Calculated properties

Within DFT-r2SCAN, Cs2NbSbO6 in P21/m is found to have a magnitude of negative relative to positive mode contributions to the thermal expansion coefficient at room temperature (r2SCAN) of 0.0 %.